Within GGA-PBEsol, Ge substituting for In in TiAl3-type Pd3In [I4/mmm] (1 in 8) is found to have a ΔE_sub of 0.30 eV. Within r2SCAN+SOC, Ag replacing Ti in C54 titanium disilicide (1-in-12 replacement) is found to have a ΔE_sub of 3.80 eV.